Simulation summary

With r2SCAN+rVV10, we obtain for the reaction O-SiMe2(NMe2)* + H2 → O-SiHMe2* + HNMe2 (co-reactant's ligand exchange; following O-H* + SiMe2(NMe2)2 → O-SiMe2(NMe2)* + HNMe2; the grafted Si is bonded to one O of the surface) on silanol-terminated SiO2(101) in the α-cristobalite structure, αOH = 4.9 OH/nm² (single silanols only) (1.63 nm² cell) a Bader atomic charge Q(Si) of the reacting atom in the transition-state structure of 3.02 e and a Bader atomic charge Q(N) of the reacting atom in the transition-state structure of -1.39 e.